First-principles data

ordered Hf0.5Zr0.5Mn2 [F-43m, cubic], -0.5% uniaxial strain along [110] by PBEsol+DMFT → maximum long-time d-shell magnetic moment in the paramagnetic phase 0.845 μB, largest instantaneous d-electron local moment 2.186 μB, quasiparticle mass enhancement 1.857
ScV2N3 [Immm, orthorhombic] by PBEsol+DMFT → maximum long-time d-shell magnetic moment in the paramagnetic phase 0.525 μB, largest instantaneous d-electron local moment 1.807 μB, quasiparticle mass enhancement 1.667